Calculated properties

Formula & Case & Functional & Remark & Result \\
\hline
aqueous F⁻ attack on cluster-modeled low-k organosilicate (Si(CH$_3$)F$_2$-OSiH$_3$) with Si-O bond rupture & microsolvated by 3 extra waters, 1 mol/L etchant, associative route & DLPNO-CCSD(T)/CBS//B3LYP-D4 plus ωB97M-V/SMD solvation & this method missed its lab check; rough, as its top isn't a saddle & Gibbs free energy barrier at 25 °C (largest rise from the reactants or any preceding minimum) 76.8 kJ mol⁻¹; log10 of the reaction rate per bond in 1/s from the Eyring equation at 25 °C with 1 M etchant -0.7 \\
H_i at the Si$_3$N$_4$/GaN interface for both polarities of GaN & GaN side of interface 2, 2.5 Å in, N face (000$\bar{1}$) against Si$_3$N$_4$, bonds to 1 N when q = +1, to 2 Ga when q = -1 & hybrid DFT (HSE06) & one site in one model; the H stays a proton, with its electrons on the stack's own atoms & net spin moment of the cell at charge 0 1 μ_B; distance from the H atom to its nearest bonded neighbor, N, in the 0 charge state 1.016 angstrom; IAO partial charge on H (charge state 0) 0.28 e; largest Hirshfeld-projected spin on any one atom, an Ga atom, charge state 0 0.32 μ_B \\
Mn at the coincidence interface of Ru(0001) with N-terminated WC-type TaN(0001) & one solute atom per 1.01 nm², matched at 16:13 surface cells, rotated by 13.9°, TaN strained by 2.2% and 2.2% & DFT (r2SCAN) & this method missed its lab check; an idealized interface, with no sites tried inside the TaN; the fracture surfaces are metastable & ΔW$_{sep}$ per solute atom (Rice-Wang), solute on the TaN fracture surface, negative for embrittlement -0.38 eV; shift in the work of separation per unit interface area due to segregation, for cleavage leaving the solute on TaN -0.06 J/m2 \\
step in which adsorbed CoCl$_2$ and adsorbed SiCl$_3$ react to give adsorbed CoCl and adsorbed SiCl$_4$ on Co/Si-terminated CoSi$_2$(110) & - & rev-vdW-DF2 & this method puts whole depositions too far uphill & reaction energy E$_{rxn}$, non-interacting separate adsorbates 0.13 eV \\
reactant complex of the gas-phase ligand exchange Ti(CH3CH(CH3)O)4 + Al(CH3)3 → Ti(CH3CH(CH3)O)3(CH3) + Al(CH3CH(CH3)O)(CH3)2 & multiplicity = 1 & ωB97M-V//ωB97X-D3(BJ) & not checked against measurements & enthalpy relative to the separated reactants at 298 K -110.5 kJ mol⁻¹ \\
sapphire (Al$_2$O$_3$) & Al-site Ir (Ir$_{Al}$), charge -2, spin 1, about C3 symmetry, nucleus: O with 4 Al at 1.80 to 2.08 Å, 4.25 Å from the atom with the most spin, mean of 3 alike & r²SCAN on HSE06 geometries & this charge is never the stable one & ¹⁷O nuclear quadrupole coupling e²Qq/h -2.15 MHz; local spin population from Voronoi analysis 0.003 electrons \\
non-crystalline In–Ga–Zn oxide with [In]:[Ga]:[Zn] = 2:1:2 & O atom (bonded to 2 In and 2 Zn; 3.79 Å from the defect) at interstitial H (charge -1; as a hydroxyl; nearest metals In at 2.6 Å, Zn at 2.6 Å, Zn at 2.6 Å, In at 2.7 Å and In at 2.8 Å) & DFT (r2SCAN) & such values missed their lab check; a learned potential made the glass; it may ionize in a larger cell; metals trap two of the electrons, and in HSE06 such forms are almost never as stable as charge +1 & ¹⁷O quadrupole coupling C_Q (eQV_zz/h) 1.83 MHz; η$_Q$ 0.69 \\
the aqueous cleavage of the Hf-O bond of Hf(OH)F2-OHf(OH)3 (a cluster model of HfO2) by acid hydrolysis with H3O⁺ & 3 further explicit waters, etchant at 1 mol/L, hydrolysis & r²SCAN-D4/SMD//B3LYP-D4 & this method missed its lab check; the metal has fewer neighbors than in many solids, so may react far more easily than its film; the metal may hold too few waters; ωB97M-V's barriers on metals are below measured ones; forms with a further bridge, which can be much lower, were left out & Gibbs free energy barrier at 25 °C (largest rise from the reactants or any preceding minimum) 64.4 kJ mol⁻¹; log10 of the reaction rate per bond in 1/s from the Eyring equation at 25 °C with 1 M etchant 1.5 \\